rev-vdW-DF2 run on Al(CH3)3(ads) → Al(CH3)2(ads) + CH3(ads) on Cl-covered Mo(321), initial Cl coverage 7.2 atoms nm⁻², surface cell area 1.11 nm² (remark: the layer rearranges into a higher form than its reference, and a lower one may exist) finished: Al-C distance in the transition state (breaking bond) = 3.04 Å, magnitude of the transition state's imaginary frequency (rigid slab) = 39 cm-1, net Bader charge on the adsorbate in the transition state = -0.03 e, zero-point correction to the forward barrier = -0.04 eV
r2SCAN+rVV10 run on Bi_6/hydroxylated α-Al2O3(0001) with 15.3 μ-OH per nm², most stable horizontal arrangement (remark: the flat form isn't level) finished: shortest Bi-Bi distance within the cluster = 2.84 Å, shortest distance to a surface O atom = 2.92 Å, net Bader charge on the cluster = 0.12 e, net Hirshfeld spin moment on the cluster = 0.0 μB, adhesion energy against the free cluster frozen in this shape (positive if bound) = 1.33 eV
optB88-vdW//rev-vdW-DF2 run on H2O2 adsorbed on Ir(111) with a precoverage of 7.8 CO nm⁻², surface cell area 1.03 nm² (remark: the same calculation in rev-vdW-DF2 missed its lab check on clean surfaces) finished: adsorption energy (negative if bound) = -0.44 eV
BEEF-vdW on rev-vdW-DF2 geometries run on bare β-Ga2O3(010), ordered monolayer of the alcohol C12H26O (R-OH → RO* + H*, R = dodecyl, H* on a surface anion) (remark: not checked against measurements; the uncoated surface has a lower, rebuilt form; a small difference, which magnifies errors) finished: reaction energy per added molecule (on going from 2.91 to 4.37 per nm², negative if favourable) = -1.7 eV
r2SCAN+rVV10 run on OH-terminated amorphous InGaZnO4 (6.9 OH nm⁻²), band of the Ga-F stretch of F bonded to Ga and W (mixed with the Zn-O stretch of OH bonded to two Zn; one mode per cell) at the reacting site before the step O-H* + O-WF5* → (O)2WF4* + HF (earlier: WF6 binds at O-H and loses F as HF), cell area 1.2 nm² (remark: such values missed their lab check in r2SCAN+rVV10; one small patch, and a learned potential made the glass; less sure, as it couples to atoms that were held) finished: harmonic wavenumber = 470 cm-1, harmonic wavenumber with D in place of H = 471 cm-1
harmonic transition-state theory on optB88-vdW//rev-vdW-DF2 run on dissociation of CH4* into CH3* and H* on the Si-terminated NbSi2(10-12) surface precovered with 15.6 Si atoms/nm², surface cell area 1.53 nm² (remark: the same calculation in rev-vdW-DF2 missed its lab check on clean surfaces' barriers; an adsorbed state may be short-lived; the layer has a lower arrangement that the search missed; the layer is metastable; may be too fast, as any rise to the separated fragments isn't counted) finished: log10 of the forward rate constant in s⁻¹ (200 °C) = -9.7, log10 of the forward rate constant in s⁻¹ (300 °C) = -6.2, log10 of the forward rate constant in s⁻¹ (400 °C) = -3.8
PBEsol + non-self-consistent spin-orbit coupling on rescaled r2SCAN geometries run on PdSi (Pnma), free-standing 1.21 nm thick (010) film, 7 atomic layers, 300 K, current along [001] (remark: not checked against measurements) finished: ballistic conductance per width = 5.72 G₀/nm, ballistic conductance per cross-sectional area = 0.369 ×10¹⁵ S/m², ratio to the bulk's ballistic conductance per area = 0.799, ratio to the bulk's conductivity (at the same constant relaxation time) = 0.458
LAK on r2SCAN geometries run on amorphous indium gallium oxide with an atomic In:Ga ratio of 3:1, O atom (bonded to 2 In and 1 Ga; 2.54 Å from the defect) at interstitial H (charge +1; as a hydroxyl; nearest metals In at 2.6 Å, Ga at 2.6 Å, Ga at 2.7 Å, In at 2.9 Å and In at 2.9 Å) (remark: such values missed their lab check; a learned potential made the glass) finished: quadrupole coupling C_Q of ¹⁷O = 3.24 MHz
HSE06 on r2SCAN+rVV10 geometries run on HfO2:(Y,Nb) in the polar Pca2₁ phase, on 6.25% and 6.25% of cation sites respectively, (001)-oriented film at 0% epitaxial strain, biaxial, one Hf28Y2Nb2O64 special quasirandom structure, uniform switching in which polar layers become spacers and vice versa finished: calculated band gap (at the transition state) = 4.84 eV
r2SCAN with a full core hole run on amorphous indium gallium oxide with an atomic In:Ga ratio of 2:1, O atom (neighbours Ga at 1.80 Å (which has 4 O), Ga at 1.92 Å (5 O), In at 2.16 Å (6 O)), sample 5, generated by quenching, no defect introduced, smeared by 1 eV, energy axis anchored to the peak position measured for ZnO (remark: such values missed their lab check; a learned potential made the glass) finished: onset of the O K-edge absorption (where the cross-section reaches 0.25 Mb) = 532.20 eV, centroid of the O K-edge absorption (over 528 to 548 eV) = 538.78 eV, peak energy of the O K-edge absorption (1st of 3 peaks) = 534.4 eV, peak energy of the O K-edge absorption (2nd of 3 peaks) = 540.3 eV, peak energy of the O K-edge absorption (3rd of 3 peaks) = 545.4 eV
PBEsol ΔSCF on r2SCAN geometries run on zircon-type HfSiO4, B replacing Si complexed with Ti replacing Hf, charge -1, atom: B with 4 O at 1.48 to 1.52 Å, part of the defect (remark: such values missed their lab check, which had only other elements) finished: core-level B 1s binding-energy shift (relative to B on Si's site at charge -1) = 0.09 eV
r2SCAN on r2SCAN+rVV10 geometries run on hydroxylated wurtzite ZnO(0001) (5.6 bridging OH/nm²), surface O atom (bonded to 3 Zn, and to In of the adsorbate; 0.1 Å below the adsorbate-free surface's top heavy atom) beside the adsorbed product of the step O-H* + In(acac)3 → O-In(acac)2* + Hacac, at a coverage of 0.92/nm² (remark: the slab has an unscreened polarization field; the product may have lower forms) finished: Bader charge of O (ground state) = -1.25 e, Bader charge of O (with the core hole, counting its charge) = -0.80 e
r2SCAN+rVV10 run on polar Pca2₁ ZrO2 containing Zn on 3.12% of cation sites together with compensating O-site vacancies on 1.56% of O sites, ε_xx = ε_yy = -2% referred to the polar phase's (001) plane, this phase's own lowest-energy orientation, one SQS realization, Zr31ZnO63 finished: effective coordination number of Zn = 4.8, mean bond length of Zn = 2.078 Å, effective coordination number of Zr = 6.6, mean bond length of Zr = 2.140 Å, effective coordination number of O = 3.4, mean bond length of O = 2.138 Å
HISS run on H_i near the a-HfO2/a-In2O3 interface, depth of 3.2 Å in amorphous In2O3 from interface 1, 1 O neighbor(s) in charge state +1, 1 In neighbor(s) in charge state -1, E_F = E_VBM of a-In2O3, referenced to molecular H2 (remark: one site in one model; includes a wider rearrangement of the stack; not checked against measurements) finished: formation energy (charge 0) = 3.40 eV
r2SCAN + one-dimensional multiphonon theory with HSE06 coupling run on 4H-SiC, Mg replacing Si complexed with Mg replacing Si, hk configuration on the Si sublattice, M = 5 μB (q = +1) and 4 μB (q = 0), metastable geometry in the 0 charge state (remark: the spin is unsure; one charge would lose its carrier to a band; such values missed their lab check badly, and real capture can be far faster) finished: direct multiphonon capture cross-section at 300 K (hole capture at charge 0) = 1.1e-15 cm²
r2SCAN+rVV10 run on Al_6 on bare CoSi2(111) terminated by a Si-Co-Si trilayer, lowest-energy 3D or upright configuration finished: shortest Al-Al distance within the cluster = 2.64 Å, shortest distance to a surface Si atom = 2.45 Å, net Bader charge on the cluster = 5.61 e, net Hirshfeld spin moment on the cluster = 0.0 μB, adhesion energy against the free cluster frozen in this shape (positive if bound) = 12.81 eV